The reaction NH3(g) + Cl* → NH2* + HCl(g) (exchange with a surface group; the molecule's H atom bonds to the surface group's Cl atom, and the rest of the molecule stays on the surface) at a surface In atom on InN (10-10) surface, otherwise clean (a neighbouring N bears H, 1.61 nm² cell) was studied in rev-vdW-DF2//r²SCAN+rVV10 (remark: not checked against measurements; a higher saddle may lie on the way; the barrier may be largely the molecule's release from another site; the products lie above the transition state; the saddle covers only part of the step; the saddle may be that of another motion), where its barrier height referenced to the adsorbed state equals 1.20 eV, its transition-state energy relative to the separated reactants equals -0.37 eV and its overall reaction barrier, maximum energy rise from any state to a subsequent state, including product desorption equals 2.45 eV.
Within HISS, Ga-site Al with added F close to the a-HfO2/a-InGaZnO4 interface (2.9 Å into the amorphous InGaZnO4 from interface 1) (remark: one site in one model; not checked against measurements) is found to have a passivation reaction energy referenced to F2 molecules, with the Fermi level at mid-gap of amorphous InGaZnO4 (negative = exothermic) of -2.00 eV and a reaction energy of passivation by HF with release of 1/2 H2, Fermi level at midgap of amorphous InGaZnO4 (negative = exothermic) of 1.04 eV.